freestanding (100)-oriented tetragonal Hf0.5Zr0.5O2 (P42/nmc) thin film with a thickness of 10 cation layers, indices based on a 3.6 × 3.6 × 5.2 Å unit cell, layered Hf/Zr ordering, bare surfaces by one-shot HSE06 on r2SCAN+rVV10 orbitals and geometries (remark: this method missed its lab check; it may have no barrier to the lower form; only metastable; the k-mesh can miss a band edge) → ionization energy from the bulk VBM averaged over both surfaces 7.80 eV
substrate-free HfO2 film 5 cation layers thick, cut parallel to the (111) plane of the monoclinic P21/c crystal, clean surface by one-shot HSE06 on r2SCAN+rVV10 orbitals and geometries (remark: not checked against measurements; the k-mesh can miss a band edge) → ionisation energy (mean of both faces) 7.93 eV, average electron affinity (EA) of the top and bottom surfaces 2.17 eV, theoretical band gap Eg (counting any surface states) 5.8 eV